[SevenNet-l3i5 (machine-learned potential)] titanium tantalum tungsten nitride TiTa₃W₂N₆ [P3m1, #156]: bulk modulus K = 252 GPa
[SevenNet-0 (machine-learned potential)] Al5PSb4 [I-4]: bulk modulus K = 56 GPa
[DFT-r2SCAN] iron cobalt silicide Fe₅Co₆Si [Immm, #71]: bulk modulus K = 204 GPa
[PET-OMAD-S (machine-learned potential)] Ga₂Al₃As₃Sb₂ [Imm2, #44]: bulk modulus K = 58 GPa